Computed values

At the HLE16 level, NaBaOH [P4/nmm] (remark: doubtful) shows an orientationally averaged effective hole mass (harmonic average) of 1.597 m₀. According to PBEsol, Hg$_3$PI$_3$ [Pm] has an orientationally averaged effective hole mass (harmonic average) of 0.211 m₀, a polycrystalline shear modulus in the Voigt-Reuss-Hill approximation of 6.13 GPa, an E$_{VRH}$ of 16.40 GPa, a Hill-averaged Poisson ratio of 0.338 and a longitudinal acoustic velocity (polycrystalline average) of 1.916 km/s.